calcite-type zinc carbonate by mBJ => hole effective mass (harmonic mean over directions) 1.971 m0
rock-salt calcium sulfide by GLLB-SC => hole effective mass (harmonic mean over directions) 0.598 m0
frankdicksonite (barium fluoride), +3% uniaxial strain along [110], other dimensions held by GGA-PBE (remark: doubtful) => hole effective mass (harmonic mean over directions) 4.427 m0
wurtzite ZnO (P63mc), +1.5% biaxial strain in the (0001) plane by r²SCAN => hole effective mass (harmonic mean over directions) 0.559 m0, energy relative to the unstrained structure 3.683 meV per atom, mean in-plane normal stress in the tension-positive convention 3.322 GPa; vs experimental value: unstrained ZnO (wurtzite, P63mc): hole mass 0.59 m_e
Ga2AlN3 (P3m1), +3% biaxial strain in the (0001) plane, other dimensions held by r²SCAN => hole effective mass (harmonic mean over directions) 0.439 m0, energy relative to the unstrained structure 29.64 meV per atom, mean in-plane normal stress in the tension-positive convention 13.61 GPa
cubic perovskite cesium cadmium fluoride (Pm-3m), +2% biaxial strain in the (001) plane by rSCAN (remark: doubtful) => hole effective mass (harmonic mean over directions) 0.964 m0
rock-salt BaTe (Fm-3m), +1% biaxial strain in the (110) plane by PBE+D3(BJ) => hole effective mass (harmonic mean over directions) 0.283 m0, energy relative to the unstrained structure 1.671 meV per atom, mean in-plane normal stress in the tension-positive convention 0.619 GPa
cubic indium phosphide (F-43m), at 4 GPa by LDA => hole effective mass (harmonic mean over directions) 0.147 m0, Voigt–Reuss–Hill shear modulus 33.23 GPa, polycrystalline Young's modulus (Hill) 88.63 GPa, C11 116.3 GPa, C12 74.93 GPa; vs experimental value: InP (F-43m) at ambient pressure: hole mass 0.4 m_e (averaged), shear modulus 33 GPa, Young's modulus 95 GPa (polycrystal), C11 101 GPa; InP (cubic ZnS structure, F-43m) at ambient pressure: C12 57.6 GPa